Mn-for-Ni substitution at the (110) twin interface in MnP-type NiSi, solute concentration at the boundary of 1 atom/0.68 nm² / PBEsol (remark: not checked against measurements) / segregation energy from a substitutional site in bulk NiSi (negative if bound) (most stable site): -0.09 eV